First-principles data

According to HSE06, MgRuGa (space group Pmmm) has a lowest ω_opt(Γ) (< 0 if imaginary) of 153.8 cm^-1.

According to MACE-MPA-0 (machine-learned potential), Rb4RhO4 (space group C2/m, no. 12) has a lowest ω_opt(Γ) (< 0 if imaginary) of 66.50 cm^-1.

At the PBEsol level, CdAgCu (space group I4mm) shows a lowest ω_opt(Γ) (< 0 if imaginary) of 120.4 cm^-1, a phonon-induced electrical resistivity parallel to the basal plane at 300 K of 4.310 micro-ohm cm, a phonon-limited resistivity along the c axis at 300 K of 5.393 micro-ohm cm, an EPC constant λ of 0.291 and an average distance an electron travels between collisions at 300 K of 18.56 nm.

According to r2SCAN, Ba4AsBiO (space group I4mm, no. 107) has a lowest ω_opt(Γ) (< 0 if imaginary) of 40.30 cm^-1, an average lattice thermal conductivity at 300 K of 0.751 W/m·K, a lattice thermal conductivity perpendicular to the c axis at 300 K of 0.836 W/m·K, a lattice thermal conductivity parallel to c (300 K) of 0.581 W/m·K and a mean κ_lat of the monoisotopic crystal at T = 300 K of 0.751 W/m·K.